Calculated properties

formula & space group & method & result \\
\hline
tetragonal Na$_{8}$Ni$_{3}$Ga$_{4}$ & #129 & r²SCAN+rVV10 & volume 25.8 Å³ per atom \\
orthorhombic MgPdAl & #63 & DFT-r2SCAN & resistivity at 300 K 10.8 μΩ cm \\